Q: What does r²SCAN on HSE06 geometries give for a H(i)-C(Si) pair in diamond cubic silicon (charge 0, spin 1/2, about C3v symmetry, nucleus: Si with 4 Si at 2.35 to 2.36 Å, 5.68 Å from the atom with the most spin, mean of 3 alike)?
A: The net spin on the atom (in its Voronoi cell) is 0.022 electrons.